{"formula": "C16H13NO", "sg": "P-1, No. 2", "xc": "r2SCAN + spin-orbit coupling", "valence spin splitting [meV]": 0.00, "valence spin splitting coefficient α [eV Å]": 0.00, "conduction spin splitting [meV]": 0.00, "conduction spin splitting coefficient α [eV Å]": 0.00}
{"formula": "C20H12N6O2", "sg": "P21/c, No. 14", "xc": "r2SCAN + spin-orbit coupling", "valence spin splitting [meV]": 0.00, "valence spin splitting coefficient α [eV Å]": 0.00, "conduction spin splitting [meV]": 0.00, "conduction spin splitting coefficient α [eV Å]": 0.00}
{"formula": "SiH2ClF", "sg": "Cmc21, No. 36", "xc": "r2SCAN + spin-orbit coupling", "valence spin splitting [meV]": 0.00, "conduction spin splitting [meV]": 0.00}
{"formula": "LiGaSe2", "sg": "Pna21, No. 33", "xc": "r2SCAN + spin-orbit coupling", "valence spin splitting [meV]": 0.00, "valence spin splitting coefficient α [eV Å]": 0.12, "conduction spin splitting [meV]": 0.00}
{"formula": "SrCa2WN4", "sg": "Pbca, No. 61", "xc": "r2SCAN + spin-orbit coupling", "valence spin splitting [meV]": 0.00, "valence spin splitting coefficient α [eV Å]": 0.00, "conduction spin splitting [meV]": 0.00, "conduction spin splitting coefficient α [eV Å]": 0.00}
{"formula": "BaAu2O2", "sg": "I41/amd, No. 141", "xc": "r2SCAN + spin-orbit coupling", "valence spin splitting [meV]": 0.00, "valence spin splitting coefficient α [eV Å]": 0.00, "conduction spin splitting [meV]": 0.00, "conduction spin splitting coefficient α [eV Å]": 0.00}
{"formula": "brannerite-type CdV2O6", "xc": "r2SCAN + spin-orbit coupling", "valence spin splitting [meV]": 0.00, "valence spin splitting coefficient α [eV Å]": 0.00, "conduction spin splitting [meV]": 0.00, "conduction spin splitting coefficient α [eV Å]": 0.00}
{"formula": "CaLu2O4", "sg": "Cmcm, No. 63", "xc": "r2SCAN + spin-orbit coupling", "valence spin splitting [meV]": 0.00, "valence spin splitting coefficient α [eV Å]": 0.00, "conduction spin splitting [meV]": 0.00, "conduction spin splitting coefficient α [eV Å]": 0.00}
{"formula": "SrCa2TeO6", "sg": "P21/c, No. 14", "xc": "r2SCAN + spin-orbit coupling", "valence spin splitting [meV]": 0.00, "valence spin splitting coefficient α [eV Å]": 0.00, "conduction spin splitting [meV]": 0.00, "conduction spin splitting coefficient α [eV Å]": 0.00}
{"formula": "Li2BeSiS4", "sg": "I-4", "xc": "r2SCAN + spin-orbit coupling", "valence spin splitting [meV]": 0.00, "valence spin splitting coefficient α [eV Å]": 0.05, "conduction spin splitting [meV]": 0.00}
{"formula": "KNa3Au2Bi2", "sg": "Pm, No. 6", "xc": "r2SCAN + spin-orbit coupling", "valence spin splitting [meV]": 4, "conduction spin splitting [meV]": 13, "conduction spin splitting coefficient α [eV Å]": 0.59}
{"formula": "Na2ThSnTe4", "sg": "P2/m, No. 10", "xc": "r2SCAN + spin-orbit coupling", "valence spin splitting [meV]": 0.00, "valence spin splitting coefficient α [eV Å]": 0.00, "conduction spin splitting [meV]": 0.00, "conduction spin splitting coefficient α [eV Å]": 0.00}
{"formula": "Ca2LuSbO6", "sg": "R-3", "xc": "r2SCAN + spin-orbit coupling", "valence spin splitting [meV]": 0.00, "valence spin splitting coefficient α [eV Å]": 0.00, "conduction spin splitting [meV]": 0.00, "conduction spin splitting coefficient α [eV Å]": 0.00}
{"formula": "MgGa4S7", "sg": "Pmn21, No. 31", "xc": "r2SCAN + spin-orbit coupling", "valence spin splitting [meV]": 10, "conduction spin splitting [meV]": 0.00}
{"formula": "CsIOF4", "sg": "Pnma, No. 62", "xc": "r2SCAN + spin-orbit coupling", "valence spin splitting [meV]": 0.00, "valence spin splitting coefficient α [eV Å]": 0.00, "conduction spin splitting [meV]": 0.00, "conduction spin splitting coefficient α [eV Å]": 0.00}
{"formula": "PdSnS", "sg": "P213, No. 198", "xc": "r2SCAN + spin-orbit coupling", "valence spin splitting [meV]": 68, "conduction spin splitting [meV]": 12}